Computed values

Q: What does HSE give for the neutral Au vacancy (V_Au) (site 1 of 3) in LaAu6 (C2/c) (28-atom cell)?
A: The density of states N(E) averaged over approximately EF ± 0.4 eV is 0.318 states/eV per atom.

Q: What does MS-PBEl give for Ba8Pt3Pd2 (C2/m)?
A: The density of states N(E) averaged over approximately EF ± 0.4 eV is 0.531 states/eV per atom.

Q: What does LDA give for Cd substituting for Ag in Ag3NbS4 (P-43m) (1 in 12) (remark: doubtful: it includes the strain energy of another functional's geometry)?
A: The substitution energy is 0.6 eV.

Q: What does r²SCAN give for the (010) facet of HgGeSe (P21/m) (9.9 Å film)?
A: The E_vac − E_VBM is 4.5 eV.